First-principles data

compound & symmetry & system & theory & electron effective mass [m_e] \\
\hline
TeAsCl & P6$_{3}$mc, No. 186 & atomically thin sheet, thickness 1 layer & r2SCAN+rVV10 & 0.17 \\
InGaCrAlO$_{6}$ & R3, No. 146 & - & PBEsol & 0.36 \\
Lu8O8H5F3 & R3m & - & r2SCAN+rVV10 & 2.38 \\
SrMgZn3O5 & Cm & - & PBEsol & 0.25 \\
ZrSn$_{2}$S$_{6}$ & P$\bar{3}$1m, No. 162 & atomically thin sheet, thickness 1 layer & r2SCAN+D3(BJ) & 0.39 \\
FrCsKNbO$_{4}$ & I$\bar{4}$, No. 82 & - & r2SCAN & 0.49 \\
Na$_{2}$AgBi$_{3}$ZrS$_{8}$ & C2/m, No. 12 & - & HSE06 & 0.25 \\
Cs4Sn2BrCl3I4 & C2/m & - & r2SCAN & 0.25 \\
scheelite-type strontium molybdate & - & - & LDA & 2.38 \\
wolframite-type magnesium molybdate & - & - & PBEsol & 1.78 \\
Ga3AlP2SbAs & P1 & - & HSE06 & 0.16 \\
Ca$_{2}$MgPAs & Cmc2$_{1}$, No. 36 & - & r2SCAN+rVV10 & 0.37 \\